According to transition-state theory on optB88-vdW//r²SCAN+rVV10, the reaction Ru(tmm)(CO)3 → Ru(tmm)(CO)2* + CO (Ru(tmm)(CO)3 = tricarbonyl(trimethylenemethane)ruthenium) at a full inhibitor layer of (dimethylamino)trimethylsilane (bound by SiMe3(NMe2) + H* → SiC3H9* + C2H7N; 2.7 per nm²), less one molecule per cell, on amorphous WO3 surface bearing 4.1 OH groups per square nanometer, a model of the native oxide on W metal (surface cell area 1.46 nm², p = 10 Pa) (remark: not checked against measurements; one patch of a glass that a learned potential made; with estimated vibrations) has a −k_B d ln k_des/d(1/T) of the gaseous product at 250 °C of 0.23 eV and a lg(k_des/s⁻¹) for gaseous product desorption, T = 250 °C of 11.9.

At the transition-state theory on HSE06-D3(BJ)//r²SCAN+rVV10 level, the reaction OH* + EtOH → OEt* + H2O (EtOH = ethanol) on amorphous TiO2 surface with an OH density of 4.1 nm⁻² (surface cell area 1.46 nm², p = 10 Pa) (remark: not checked against measurements; one patch of a glass that a learned potential made) shows a −k_B d ln k_des/d(1/T) of the gaseous product at 250 °C of 0.56 eV and a lg(k_des/s⁻¹) for gaseous product desorption, T = 250 °C of 10.6.

According to transition-state theory on ωB97M-V//r²SCAN+rVV10, the reaction O-H* + HfI4 → O-HfI3* + HI at a full inhibitor layer of bis(dimethylamino)dimethylsilane (bound by SiMe2(NMe2)2 + H* → SiC4H12N* + C2H7N; 1.7 per nm²), less one molecule per cell, on amorphous HfO2 surface with an OH density of 6.7 nm⁻² (surface cell area 1.19 nm², p = 10 Pa) (remark: not checked against measurements; one patch of a glass that a learned potential made; other bonds change too; with estimated vibrations) has a −k_B d ln k_des/d(1/T) of the gaseous product at 250 °C of 0.46 eV and a lg(k_des/s⁻¹) for gaseous product desorption, T = 250 °C of 11.1.

According to transition-state theory on HSE06-D3(BJ)//r²SCAN+rVV10, the reaction OH* + HCOOH → O2CH* + H2O on amorphous Al2O3 surface with an OH density of 7.2 nm⁻² (surface cell area 1.11 nm², p = 10 Pa) (remark: not checked against measurements; one patch of a glass that a learned potential made; other bonds change too; the slab has a lower form; with estimated vibrations) has a −k_B d ln k_des/d(1/T) of the gaseous product at 250 °C of 0.92 eV and a lg(k_des/s⁻¹) for gaseous product desorption, T = 250 °C of 7.7.

According to transition-state theory on optB88-vdW//r²SCAN+rVV10, the reaction Ru(dmbd)(CO)2* + H2 → Ru(dmbd)(CO)2(H2) (which leaves the surface) on β-Si3N4(0001) with 6.0 OH and 6.0 NH per nm², carrying the product of Ru(dmbd)(CO)3 → Ru(dmbd)(CO)2* + CO (surface cell area 1.50 nm², p = 10 Pa) (remark: not checked against measurements; the slab has a lower form) has a −k_B d ln k_des/d(1/T) of the gaseous product at 250 °C of 0.54 eV and a lg(k_des/s⁻¹) for gaseous product desorption, T = 250 °C of 12.2.

At the transition-state theory on ωB97M-V//r²SCAN+rVV10 level, the reaction O-H* + SiMe3Cl → O-SiMe3* + HCl (SiMe3Cl = chlorotrimethylsilane) on methylated a-SiO2 slab modeling SiOCH, bearing 2.8 Si-CH3 groups and 1.4 OH groups per nm² (surface cell area 1.45 nm², p = 10 Pa) (remark: not checked against measurements; one patch of a glass that a learned potential made; the slab may have a lower form) shows a −k_B d ln k_des/d(1/T) of the gaseous product at 250 °C of 0.25 eV and a lg(k_des/s⁻¹) for gaseous product desorption, T = 250 °C of 12.4.

According to transition-state theory on optB88-vdW//r²SCAN+rVV10, the reaction C11H19O2* + H2O → Hthd + OH* at a full inhibitor layer of 2,2,6,6-tetramethyl-3,5-heptanedione (enol) (bound by Hthd → C11H19O2* + ½ H2; 1.3 per nm²) on clean W(110) surface (surface cell area 1.48 nm², p = 10 Pa) (remark: r2SCAN+rVV10 missed its lab check on layers' densities and losses) has a −k_B d ln k_des/d(1/T) of the gaseous product at 250 °C of 2.51 eV and a lg(k_des/s⁻¹) for gaseous product desorption, T = 250 °C of -2.8.

At the transition-state theory on HSE06-D3(BJ)//r²SCAN+rVV10 level, the reaction Ru(tmm)(CO)3 → Ru(tmm)(CO)2* + CO (Ru(tmm)(CO)3 = tricarbonyl(trimethylenemethane)ruthenium) at a full inhibitor layer of trimethoxy(propyl)silane (bound by Si(nPr)(OMe)3 + H* → SiC5H13O2* + CH4O; 1.6 per nm²) on amorphous Ta2O5 with 4.7 OH per nm² (1.27 nm² cell, gas at 10 Pa) (remark: not checked against measurements; one patch of a glass that a learned potential made; the slab has a lower form; with estimated vibrations) shows a −k_B d ln k_des/d(1/T) of the gaseous product at 250 °C of 0.26 eV and a lg(k_des/s⁻¹) for gaseous product desorption, T = 250 °C of 11.8.